First-principles data

With DD-PBE0 on HSE06 geometries, we obtain for a Ga-on-As antisite (Ga_As) in zinc-blende gallium monoarsenide (charge -1, spin 1/2, about C3v symmetry, nucleus: As with 4 Ga at 2.44 to 2.48 Å, 3.95 Å from the atom with the most spin, mean of 3 alike) an arsenic-75 quadrupolar coupling constant CQ of -15.6 MHz and an atomic spin population (Voronoi partitioning) of 0.036 electrons.